Calculated properties

La4IrTeSe2 (P2/m) by r2SCAN+rVV10 → zz component of the Ir electric-field-gradient tensor in its principal axis system -54.5 ×10²¹ V/m², Ir-site field-gradient asymmetry parameter 0.22, Ir quadrupolar coupling constant CQ (absolute value) 1076 MHz, maximum iridium nuclear quadrupole resonance (NQR) frequency 542 MHz
Sc2IrPt (P4/mmm) by r²SCAN → zz component of the Ir electric-field-gradient tensor in its principal axis system 7.33 ×10²¹ V/m², Ir-site field-gradient asymmetry parameter 0.00
SrAu3Zn2 (P6/mmm) by r²SCAN → zz component of the Au electric-field-gradient tensor in its principal axis system 13.6 ×10²¹ V/m², Au-site field-gradient asymmetry parameter 0.69
BaCaAgAu (Amm2) by r²SCAN → zz component of the Au electric-field-gradient tensor in its principal axis system -16.6 ×10²¹ V/m², Au-site field-gradient asymmetry parameter 0.72
HfPt4Zn2Ga (P4/mmm) by r²SCAN → zz component of the Hf electric-field-gradient tensor in its principal axis system 2.10 ×10²¹ V/m², Hf quadrupolar coupling constant CQ (absolute value) 171 MHz, maximum hafnium nuclear quadrupole resonance (NQR) frequency 36.7 MHz, zz component of the Pt electric-field-gradient tensor in its principal axis system -14.3 ×10²¹ V/m², Pt-site field-gradient asymmetry parameter 0.60
CsPaIrO6 (Imma) by r²SCAN → zz component of the Ir electric-field-gradient tensor in its principal axis system 11.9 ×10²¹ V/m², Ir-site field-gradient asymmetry parameter 0.20
LaPtGa2Ge (I4mm) by r²SCAN → zz component of the Pt electric-field-gradient tensor in its principal axis system -3.61 ×10²¹ V/m², Pt-site field-gradient asymmetry parameter 0.00
RhPt4 (I4/m) by r²SCAN → zz component of the Rh electric-field-gradient tensor in its principal axis system -0.13 ×10²¹ V/m², zz component of the Pt electric-field-gradient tensor in its principal axis system -1.13 ×10²¹ V/m², Pt-site field-gradient asymmetry parameter 0.69
RhIr2Ga4 (I4/mmm) by r²SCAN → zz component of the Ir electric-field-gradient tensor in its principal axis system 4.17 ×10²¹ V/m², Ir-site field-gradient asymmetry parameter 0.02, Ir quadrupolar coupling constant CQ (absolute value) 82.3 MHz, maximum iridium nuclear quadrupole resonance (NQR) frequency 41.2 MHz
RbLa2AuS4 (Cmcm) by r2SCAN+rVV10 → zz component of the Au electric-field-gradient tensor in its principal axis system -8.47 ×10²¹ V/m², Au-site field-gradient asymmetry parameter 0.66, Au quadrupolar coupling constant CQ (absolute value) 112 MHz, maximum gold nuclear quadrupole resonance (NQR) frequency 59.9 MHz
ErPtZn (Pnma) by r²SCAN → zz component of the Pt electric-field-gradient tensor in its principal axis system 25.8 ×10²¹ V/m², Pt-site field-gradient asymmetry parameter 0.79
La2PtZnIn (P21/m) by r²SCAN → zz component of the Pt electric-field-gradient tensor in its principal axis system 38.8 ×10²¹ V/m², Pt-site field-gradient asymmetry parameter 0.61
YPt2CuGa (I-4m2) by r²SCAN → zz component of the Pt electric-field-gradient tensor in its principal axis system -28.7 ×10²¹ V/m², Pt-site field-gradient asymmetry parameter 0.10
La4PtGa3 (Pmm2) by r²SCAN → zz component of the Pt electric-field-gradient tensor in its principal axis system -28.1 ×10²¹ V/m², Pt-site field-gradient asymmetry parameter 0.37
LaAuTe2 (P-421m) by r2SCAN+rVV10 → zz component of the Au electric-field-gradient tensor in its principal axis system 7.75 ×10²¹ V/m², Au-site field-gradient asymmetry parameter 0.00
MnPd4Au (Cmmm) by r²SCAN → zz component of the Mn electric-field-gradient tensor in its principal axis system 0.42 ×10²¹ V/m², zz component of the Au electric-field-gradient tensor in its principal axis system -9.71 ×10²¹ V/m², Au-site field-gradient asymmetry parameter 0.25